First-principles data

rev-vdW-DF2 run on TiF3 adsorbed on Al-terminated γ-TiAl(110) finished: shortest bond from adsorbate Ti to surface Ti = 2.58 Å, shortest bond from adsorbate Ti to surface Al = 2.77 Å, shortest bond from adsorbate F to surface Al = 1.86 Å, longest Ti-F bond length within the adsorbate = 2.02 Å
rev-vdW-DF2 run on Ti(CH3CH(CH3)O)4 adsorbed on Al-terminated Al3Ti(110) finished: shortest bond from adsorbate Ti to surface Ti = 2.77 Å, shortest bond from adsorbate Ti to surface Al = 2.89 Å, shortest bond from adsorbate O to surface Al = 1.88 Å, C-C bond length within the adsorbate = 1.52 Å, longest Ti-O bond length within the adsorbate = 2.06 Å, C-O bond length within the adsorbate = 1.45 Å